crystal & system & functional & remark & piezoelectric coefficient e$_{33}$ [C m⁻²] & piezoelectric coefficient e$_{31}$ [C m⁻²] & piezoelectric coefficient e$_{32}$ [C m⁻²] & piezoelectric coefficient e$_{15}$ [C m⁻²] & piezoelectric coefficient e$_{24}$ [C m⁻²] \\
\hline
ZrO$_2$:Ge (polar orthorhombic, Pca2_1) with Ge on 6.25% of cation sites and 1.56% of O sites vacant, the vacancies uncompensated & mechanically free, single Zr$_{30}$Ge$_2$O$_{63}$ SQS, monodomain, long axis as 1, polarization as 3, sign of P taken from the fluorite reference & r²SCAN+rVV10 & not checked against measurements & -1.82 & -1.74 & -1.94 & -0.52 & 0.83 \\